PBEsol run on Cd3STe2 in Imm2, neutral lithium interstitial, 30-atom cell, from the pure elements finished: energy of formation = -0.23 eV
r²SCAN+D3(BJ)-ATM run on TiNbV in P4/nmm, neutral vanadium monovacancy, 24-atom cell, from the pure elements finished: energy of formation = 2.50 eV
PBEsol run on In3Ga3WO12 in R3, neutral gallium monovacancy, 38-atom cell, from the pure elements finished: energy of formation = 8.81 eV
SCAN+rVV10 run on Ca2Ir3AuGe4 in P-4m2, neutral Xe interstitial, 30-atom cell, from the pure elements (remark: doubtful: it includes the strain energy of another functional's geometry) finished: energy of formation = 6.74 eV
r²SCAN+SOC run on Sr3ScTa2O9 in P-3m1, neutral Sc-on-Sr antisite (site 1 of 2), 30-atom cell, from the pure elements (remark: doubtful: it includes the strain energy of another functional's geometry) finished: energy of formation = 3.44 eV
PBEsol run on CoPd2Ni9 in P4/mmm, neutral nickel monovacancy (site 2 of 4), 48-atom cell, from the pure elements finished: energy of formation = 1.30 eV
PBEsol run on Sc3RhZn8 in Cm, neutral scandium monovacancy (next to 3 Rh, 1 Sc and 12 Zn), 36-atom cell, from the pure elements finished: energy of formation = 3.37 eV
PET-OMat-S (machine-learned potential) run on Y4RuNi3 in P4/mmm, neutral Y vacancy (next to 4 Ni and 4 Ru), 32-atom cell, from the pure elements finished: energy of formation = 3.42 eV